{"compound": "monoclinic ordered Cs1.5Rb0.5CuP", "space_group": "Pm", "method": "DFT-PBEsol", "ΔH_f [eV/atom]": -0.29}
{"compound": "TaNb2Au3", "space_group": "P4/mmm", "method": "vdW-DF-cx", "remark": "doubtful: it includes the strain energy of another functional's geometry", "ΔH_f [eV/atom]": -0.09}
{"compound": "cubic Cu2ZrY", "space_group": "Fm-3m", "method": "TM", "ΔH_f [eV/atom]": -0.04}
{"compound": "W3P2N", "space_group": "R32", "method": "DFT-PBEsol", "ΔH_f [eV/atom]": -0.19}